Computed values

At the r2SCAN level, TlFe2S2 (space group Cmcm, no. 63) shows a shear modulus of 21.6 GPa, a Young's modulus of 56.3 GPa, a Poisson ratio of 0.30, a density of 6.43 g/cm³, a hydrostatic bulk modulus of 46.1 GPa and a universal anisotropy index of 0.54.